Computed values

r2SCAN+rVV10 gives a surface Ir atom (bonded to 9 Ir, and to Si of the adsorbate; 0.1 Å above the adsorbate-free surface's top heavy atom) beside reacted SiH2(NHtBu)2 (split into C8H20N2Si (on Ir) and 2 × H (on Ir)) on pristine iridium (111) substrate (coverage 0.63 per nm²) (remark: other products may be lower) a smallest bonded Ir–Ir distance of 2.68 Å, a longest Ir-Ir bond distance of 2.79 Å and a substrate–adsorbate bond distance d(Ir–Si) of 2.32 Å.